DFT results

1. Ba2SrWO6 (C2/m): DFT-PBEsol mean electronic dielectric constant ε_∞ 4.503, direction-averaged n(0) 2.122
2. cubic lanthanum aluminate (Pm-3m): PBEsol+D3(BJ) mean electronic dielectric constant ε_∞ 4.848, direction-averaged n(0) 2.202, extraordinary minus ordinary refractive index 0.000 [experiment: LaAlO3 (R-3c): refractive index = 2 (single crystal, at 611 nm); LaAlO3 (phase not stated): electronic permittivity = 4]